Computed values

Within r2SCAN+rVV10 shifted to the HSE06 gap, Ag2PuBr6 in P21/c is found to have a zero-frequency electronic refractive index of 2.45, an electronic dielectric constant of 6.01, an index of refraction n for 589 nm light of 2.02, a double refraction at long wavelengths of 0.479, a Δn(589 nm) of 0.241 and a photon energy at which the direct absorption coefficient reaches 1 μm⁻¹ of 1.06 eV.
YHf2Co2 in No. 139 was studied in r²SCAN, where its optical dielectric constant (real part, 633 nm) equals 8.2 and its optical dielectric constant (imaginary part, 633 nm) equals 19.
Within r2SCAN+U, MgNi3(P2O7)2 in No. 14 is found to have a hole effective mass at 4° from the c axis of 9.4 m_e, an effective hole mass along a direction tilted 4° from the normal to the b–c plane of 20 m_e and a b-axis hole effective mass of 21 m_e.
Ba2In2SnBi4 in No. 12 was studied in r2SCAN+rVV10, where its elastic constant C44 equals 12.7 GPa, its elastic constant C55 equals 18.0 GPa, its elastic constant C66 equals 17.0 GPa, its elastic constant C15 equals 4.2 GPa, its elastic constant C25 equals -8.7 GPa and its elastic constant C35 equals -2.0 GPa.
Within r2SCAN+U, KGdCu2F8 in No. 97 is found to have an electron occupation of the 3d subshell per copper atom of 9.1, a mean energy of the filled copper 3d states measured from the valence band edge of -2.25 eV, an electron occupation of the 2p subshell per fluorine atom of 5.7 and a mean energy of the filled fluorine 2p states measured from the valence band edge of -2.08 eV.
Within r²SCAN, La2Rh4AlSi3 in No. 115 (remark: metallic, and in good metals electrons carry most of the heat) is found to have a B/G ratio of 3.16, a longitudinal sound velocity v_L of 5.25 km s⁻¹, a v_t of 2.48 km s⁻¹, an average elastic wave velocity v_m of 2.79 km s⁻¹, a Θ_D of 318 K and an amorphous limit of the lattice thermal conductivity of 0.83 W/(m K).
SrMgGa3 in No. 63 was studied in r²SCAN, where its V/N equals 23.4 Å3/atom.
Within r²SCAN, ZrIrPtIn in No. 119 is found to have an E_form of -0.80 eV atom⁻¹.
Er3O2F5 in No. 62 was studied in r²SCAN (remark: 4f levels left out), where its linear pressure coefficient of E_g equals 44.5 meV/GPa, its computed dE_g/d ln V equals -5.35 eV, its computed volume deformation potential of the minimum direct band gap equals -5.35 eV and its B equals 120 GPa.
Mg6GaGe2 in No. 71 was studied in r²SCAN, where its ρλ along the worst axis equals 31.7 ×10⁻¹⁶ Ω m².
Ba3Tm4O9 in No. 155 was studied in r²SCAN, where its electron occupation of the 5p subshell per barium atom equals 5.9, its mean energy of the filled barium 5p states measured from the valence band edge equals -10.95 eV, its electron occupation of the 5d subshell per thulium atom equals 1.3, its mean energy of the filled thulium 5d states measured from the valence band edge equals -1.95 eV, its electron occupation of the 2p subshell per oxygen atom equals 5.1 and its mean energy of the filled oxygen 2p states measured from the valence band edge equals -1.29 eV.
C14H10Cl2Fe2O4Si in No. 15 was studied in r2SCAN+rVV10 shifted to the HSE06 gap, where its zero-frequency electronic refractive index equals 1.85, its electronic dielectric constant equals 3.43, its index of refraction n for 589 nm light equals 1.90, its double refraction at long wavelengths equals 0.125, its Δn(589 nm) equals 0.141 and its V-number equals 23.
Within r²SCAN, Sr3Ga2Sn2 in No. 71 is found to have an electron occupation of the 5p subshell per tin atom of 3.6 and an occupied Sn 5p band center relative to the Fermi level of -1.99 eV.
Within r²SCAN, WNiIr in Imm2 is found to have a plasma frequency of 5.34 eV, a root mean square (RMS) electron velocity on the Fermi surface of 4.85 ×10⁵ m/s, a resistivity–mean free path product (ρλ) of 8.88 ×10⁻¹⁶ Ω m², a minimum plasma frequency of 3.14 eV, an ω_p,max of 7.22 eV and a product of resistivity and electron mean free path along the most favourable axis of 4.97 ×10⁻¹⁶ Ω m².
Mg2Ag2Au3 in No. 12 was studied in r²SCAN, where its mean atoms-in-molecules (AIM) basin volume for Mg equals 6.0 Å3, its mean atoms-in-molecules (AIM) basin volume for Ag equals 19.8 Å3 and its mean atoms-in-molecules (AIM) basin volume for Au equals 23.5 Å3.
ScTiPd4Al2 in P4/mmm was studied in r²SCAN, where its shear modulus equals 44.9 GPa, its tensile modulus equals 123 GPa, its transverse contraction ratio equals 0.37, its crystallographic density D_x equals 7.69 g/cm^3, its B equals 155 GPa and its universal anisotropy equals 0.83.
Within r²SCAN, FeRh3 in No. 65 is found to have an average net Bader charge per Fe atom of 0.71 e and an average net Bader charge per Rh atom of -0.24 e.
Within r2SCAN+rVV10, Y8Sn3Te4Se in No. 166 is found to have an electric field gradient V_zz at Sn of 0.96 ×10²¹ V/m², an asymmetry parameter η of the Sn EFG tensor of 0.69, an electric field gradient V_zz at Se of 2.04 ×10²¹ V/m² and an asymmetry parameter η of the Se EFG tensor of 0.00.
Y3RhIr2 in P4/mmm was studied in r²SCAN, where its ρλ along the worst axis equals 23.9 ×10⁻¹⁶ Ω m² and its spin polarization of the current equals 9 %.
Within r²SCAN, TmRh3B in No. 221 is found to have a plasma frequency of 3.55 eV, a root mean square (RMS) electron velocity on the Fermi surface of 3.30 ×10⁵ m/s, a resistivity–mean free path product (ρλ) of 14.2 ×10⁻¹⁶ Ω m² and a spin polarization of the current of -25 %.
Within r²SCAN, MnNi4Ir in Cmmm is found to have an unscreened free-carrier plasma energy ħω_p of 4.55 eV, a smallest principal Drude plasma energy ħω_p of 4.03 eV, a plasmonic quality factor −ε_1/ε_2 at 633 nm of 0.28, a solar absorptance α_s (opaque) of 32 %, a VLT (10 nm film) of 16 % and a bandwidth of hyperbolic dispersion of 0.00 eV.
Mg2Pd2Ga3 in C2/m was studied in r²SCAN, where its average net Bader charge per Mg atom equals 1.58 e, its average net Bader charge per Pd atom equals -1.50 e and its average net Bader charge per Ga atom equals -0.05 e.
Within r²SCAN, BaMg6Sn2 in No. 123 is found to have an interband contribution to ε_2 at 3 eV of 11 and an interband contribution to ε_2 at 5 eV of 2.5.
Within r²SCAN, CaGeWO6 in No. 163 is found to have an electron effective mass m* of 1.00 m_e.